Calculated properties

Within vdW-DF2, CrIrTe (Cmcm, No. 63) is found to have a mean atomic volume of 22.9 Å3/atom.